[PET-OMat-S (machine-learned potential)] Cu2TaCo3 [Cm] (remark: without LO-TO splitting): ω_max(Γ) = 271 1/cm